Computed values

formula, space group, method, HSE06 gap's slope with the logarithm of the volume [eV]
thallium(I) orthosilicate, "I-4, tetragonal", "HSE06, on r2SCAN's cells", 3.76